{"compound": "Ga2O3 in the amorphous phase", "system": "no defects", "method": "r2SCAN with semicore states", "remark": "such values missed their lab check; a learned potential made the glass", "mean size of the quadrupole coupling C_Q of ⁷¹Ga (highest of 4 quenched samples) [MHz]": 18.8, "scatter (1σ) of the mean size of the quadrupole coupling C_Q of ⁷¹Ga (over 4 quenched samples) [MHz]": 0.7}
{"compound": "neutral C atom interacting with a neutral Pt atom in vacuum", "system": "lowest-lying state found, classical elastic scattering, repulsive part of the interaction, vs. relative kinetic energy", "method": "scalar-relativistic Hartree-Fock", "remark": "not checked against measurements", "momentum-transfer cross section (at 100 eV) [Å²]": 2.59, "momentum-transfer cross section (at 300 eV) [Å²]": 1.62, "momentum-transfer cross section (at 1000 eV) [Å²]": 0.825, "momentum-transfer cross section (at 3000 eV) [Å²]": 0.386}
{"compound": "AlH2Cl(ads) → AlH2(ads) + Cl(ads) on NiAl(110) with mixed Al/Ni termination", "method": "harmonic transition-state theory on optB88-vdW//rev-vdW-DF2", "remark": "the same calculation in rev-vdW-DF2 missed its lab check on barriers; no saddle was found on the path", "log10 of the forward rate constant in s⁻¹ (200 °C)": 8.0, "log10 of the forward rate constant in s⁻¹ (300 °C)": 9.0, "log10 of the forward rate constant in s⁻¹ (400 °C)": 9.8, "log10 of the backward rate constant in s⁻¹ (300 °C, per site at unit coverages)": 13.1, "log10 of the reaction probability per collision from the gas (300 °C)": 0.0}
{"compound": "gaseous Ga(PMe3)H3", "system": "from the crystal with space group P21/m, 2 formula units per primitive cell", "method": "rev-vdW-DF2", "dipole moment [D]": 5.67, "lowest harmonic wavenumber [cm-1]": 83, "mean Ga-P bond length [Å]": 2.432}
{"compound": "polar orthorhombic (Pca21) HfO2 with Ce on 6.25% of the cation sites", "system": "(111) film at +1% biaxial strain, one quasi-random Hf30Ce2O64 cell, lowest unconstrained path found for polarization reversal in 32 formula units", "method": "r2SCAN+rVV10", "volume per cation site (at the transition state) [Å³]": 33.86, "calculated band gap (at the transition state) [eV]": 2.1}
{"compound": "w-AlN", "system": "nitrogen-site chlorine (Cl_N), defect charge +2, concentration 1e20 cm⁻³, carrier-phonon scattering not included", "method": "r2SCAN + T-matrix and Boltzmann transport", "remark": "this method missed its lab check on dopants that give free carriers; the defect's scattering is probably a little low", "lattice thermal conductivity at 300 K (perpendicular to c) [W/(m K)]": 174, "lattice thermal conductivity at 300 K (along c) [W/(m K)]": 163}
{"compound": "gas-phase ion-pair formation e⁻ + GaMe3(NH3) → GaMe2(NH3)⁺ + CH3⁻ + e⁻", "method": "ωB97M-V//ωB97X-D3(BJ)", "remark": "not checked against measurements", "thermochemical threshold energy at 0 K [eV]": 8.17}
{"compound": "[MoOF2(OH)(H2O)2] in water", "system": "distorted octahedral geometry, doublet spin state", "method": "B3LYP-D4/C-PCM with no outer waters", "remark": "a structure keeps a stray imaginary mode", "highest harmonic wavenumber [cm-1]": 3835}
{"compound": "a-InGaZnO4 model prepared by cooling at 270 K/ps", "system": "Zn atom (bonded to 4 O; 2.13 Å from the defect) at interstitial H (charge -1; as a hydroxyl; nearest metals Zn at 2.1 Å, Ga at 2.3 Å, Ga at 2.5 Å, In at 2.9 Å and In at 3.2 Å)", "method": "r²SCAN", "remark": "not checked against measurements; a learned potential made the glass; metals trap two of the electrons, and in HSE06 such forms are almost never as stable as charge +1; includes a lasting rearrangement of the glass; without the cell's charged background, about 0.2 eV higher per unit of positive charge; with the core hole its sign may differ", "initial-state Zn 1s binding-energy shift (relative to its element's mean in the defect-free film) [eV]": 0.03, "initial-state Zn 1s binding-energy shift (relative to the same atom without the defect) [eV]": -0.60}
{"compound": "amorphous mixed oxide of indium, gallium and zinc in the atomic proportions 4:2:3", "system": "O atom (bonded to 2 Ga and 2 Zn; 2.70 Å from the defect) at an O vacancy (charge +2; the missing O was bonded to 1 In, 1 Ga and 2 Zn; nearest metals Zn at 2.3 Å, Zn at 2.3 Å, Ga at 2.9 Å, Ga at 3.2 Å and In at 3.7 Å)", "method": "r²SCAN", "remark": "not checked against measurements; a learned potential made the glass; includes a lasting rearrangement of the glass; without the cell's charged background, about 0.2 eV higher per unit of positive charge; with the core hole its sign may differ", "initial-state O 1s binding-energy shift (relative to its element's mean in the defect-free film) [eV]": 0.68, "initial-state O 1s binding-energy shift (relative to the same atom without the defect) [eV]": -0.11}
{"compound": "cubic diamond (C)", "system": "manganese interstitial (Mn_i)", "method": "r²SCAN", "Bader charge of the Mn atom (defect charge +1) [e]": 0.98, "Bader charge of the Mn atom (defect charge 0) [e]": 0.96, "Bader charge of the Mn atom (defect charge -1) [e]": 0.92, "Bader charge of the Mn atom (defect charge -2) [e]": 0.85}
{"compound": "TaOF2(OH)3²⁻ (aq)", "system": "octahedral structure, 2S + 1 = 1", "method": "ωB97M-V/SMD//B3LYP-D4 with no outer waters", "HOMO energy [eV]": -10.002, "LUMO energy (may be a diffuse state) [eV]": 0.983, "continuum solvation energy [kJ/mol]": -902.9, "dipole moment (about the center of mass) [D]": 5.98}
{"compound": "α-cristobalite SiO2(101) with 4.9 single silanols per nm²", "system": "reaction O-Co(C5H5)* + H2O + H2O → O-Co(OH)* + CpH + H2O (co-reactant's ligand exchange; following O-H* + CoCp2 → O-Co(C5H5)* + CpH; the grafted Co is bonded to one O and one OH of the surface), 1.63 nm² cell", "method": "r2SCAN+rVV10", "remark": "the reference surface isn't in its lowest form; the reference surface relaxed to a lower form", "length of the new Co-O bond in the product [Å]": 1.84}
{"compound": "bare Si0.5Ge0.5(100), with buckled dimers (p(2×2)) versus amorphous SiO2 with 4.1 OH per nm²", "system": "initial uptake of SiCl4 with no inhibitor, p_precursor = 10 Pa", "method": "transition-state theory on HSE06-D3(BJ)//r2SCAN+rVV10 (no better than guessing on published processes)", "remark": "r2SCAN+rVV10 missed its lab check on sticking probabilities; first steps on ideal surfaces, not a film's selectivity; one patch of a glass that a learned potential made; the limits are for a further step that takes 1 s or no time; the reference surface relaxed to a lower form; the slab has a lower form; this approach missed its lab check on selectivity; uptake on bare SiGe is rough", "lower limit of log10 of the uptake rate on bare SiGe over that on SiO2 (600 °C)": 3.9, "upper limit of log10 of the uptake rate on bare SiGe over that on SiO2 (600 °C)": 5.4}
{"compound": "diamond cubic Si", "space_group": "Fd-3m", "system": "Tl on Si's site, charge 0, spin 1/2, about C3v symmetry, nucleus: Tl with 4 Si at 2.52 to 2.64 Å, part of the defect, 2.64 Å from the atom with the most spin", "method": "DD-PBE0 on HSE06 geometries", "remark": "probably depends on the cell's size", "net spin on the atom (in its Voronoi cell) [electrons]": 0.077}
{"compound": "aqueous Si(OSiH3)(OH)2-OSiH3 + HF reaction (Si–O cleavage, SiO2 cluster model)", "system": "1 M etchant, 4 more waters treated explicitly, associative channel", "method": "PBE0-D3(BJ)/SMD//B3LYP-D4", "remark": "this method missed its lab check; in ωB97M-V/SMD it lies below a neighboring minimum, so is no barrier from that side", "Gibbs energy of the second transition state relative to the separated reactants (H transfer, 25 °C) [kJ/mol]": 47.3, "Gibbs energy of the third transition state relative to the separated reactants (Si-O breaks, 25 °C) [kJ/mol]": 49.8}
{"compound": "bare Cu(111)", "system": "reaction Ru(EtCp)2 → Ru(EtCp)* + EtCp* (Ru(EtCp)2 = bis(ethylcyclopentadienyl)ruthenium) at a full inhibitor layer of iodoethane (bound by EtI → C2H5* + I*; 2.7 per nm²), 1.48 nm² cell, gas at 10 Pa", "method": "transition-state theory on rev-vdW-DF2//r2SCAN+rVV10", "remark": "not checked against measurements; a surface atom is drawn up, over an unknown barrier; from a constrained structure, not a true saddle; the final products' energy is unknown; with estimated vibrations", "log10 of the net rate per site in s⁻¹, ignoring competing reactions (150 °C)": -30.3, "log10 of the net rate per site in s⁻¹, ignoring competing reactions (250 °C)": -24.6, "log10 of the net rate per site in s⁻¹, ignoring competing reactions (350 °C)": -20.7}
{"compound": "H-loss step CH2CH* → C2H2* + H* on the ScSi(010) slab (Sc/Si-terminated, bulk cell edges c < a < b)", "method": "rev-vdW-DF2", "C-H distance in the transition state (breaking bond) [Å]": 1.53, "magnitude of the transition state's imaginary frequency (rigid slab) [cm-1]": 947, "net Bader charge on the adsorbate in the transition state [e]": -2.04, "zero-point correction to the forward barrier [eV]": -0.13}
{"compound": "clean (0001) surface of ruthenium", "system": "reaction SiH(NMe2)3 → Si(NMe2)3* + H* (SiH(NMe2)3 = tris(dimethylamino)silane) at a full inhibitor layer of (dimethylamino)trimethylsilane (bound by SiMe3(NMe2) → SiC5H14N* + ½ H2; 1.9 per nm²), less one molecule per cell,, slab cell with a surface area of 1.57 nm²", "method": "rev-vdW-DF2//r2SCAN+rVV10", "remark": "not checked against measurements", "reaction energy (from the separated reactants to the adsorbed products) [eV]": -1.77}
{"compound": "benzene adsorbed on bare Ir(111)", "system": "molecular adsorbate, areal density 0.98 nm⁻²", "method": "r2SCAN+rVV10", "net Bader charge on the adsorbate [e]": -0.13, "work function change on adsorption [eV]": -1.22}
{"compound": "ZrO2:(La,W) in the polar Pca2₁ phase, on 6.25% and 3.12% of cation sites respectively", "system": "fully relaxed, single Zr29La2WO64 SQS", "method": "HSE", "remark": "not checked against measurements", "lattice constant a [Å]": 5.331, "lattice constant b [Å]": 5.101, "lattice constant c [Å]": 5.124}
{"compound": "isolated slab with 5 metal-atom layers built from bulk ferroelectric Pca21 Hf0.5Zr0.5O2 in the (111) orientation", "system": "clean slab, biaxial strain of -1.5%, polar axis along c, alternating Hf/Zr layers", "method": "one-shot HSE06 on r2SCAN+rVV10 orbitals and geometries", "remark": "not checked against measurements", "energy of the equally strained crystal that it was cut from relative to the bulk monoclinic (P21/c) phase without strain [meV per cation]": 85.2}
{"compound": "zinc-blende GeSi", "space_group": "F-43m", "system": "Cr on Si's site, ordered model, neutral, 2 unpaired electrons, 1e20 defects/cm³", "method": "HSE06 (partly with r2SCAN force constants) + T-matrix and Boltzmann transport", "remark": "the same calculation in r2SCAN missed its lab check; leaves out scattering by the defect's spin or reorientation; from a small supercell, whose images affect the defect strongly; the real, disordered material conducts heat much less well", "lattice thermal conductivity at 300 K (free paths limited by boundaries to 20 nm) [W/(m K)]": 7.68, "lattice thermal conductivity at 300 K (free paths limited by boundaries to 100 nm) [W/(m K)]": 14.9, "lattice thermal conductivity at 300 K (free paths limited by boundaries to 1000 nm) [W/(m K)]": 25.6}
{"compound": "the reaction MoO(OH)* + H* → MoO* + H2O* on Mo(111)", "method": "harmonic transition-state theory on rev-vdW-DF2", "remark": "this method missed its lab check on barriers; the saddle is only one stage's, and another may be higher; DFT didn't follow the whole path", "log10 of the forward rate constant in s⁻¹ (200 °C, per site at unit coverages)": -6.9, "log10 of the forward rate constant in s⁻¹ (300 °C, per site at unit coverages)": -3.4, "log10 of the forward rate constant in s⁻¹ (400 °C, per site at unit coverages)": -0.9, "log10 of the backward rate constant in s⁻¹ (300 °C, per site at unit coverages)": 8.9}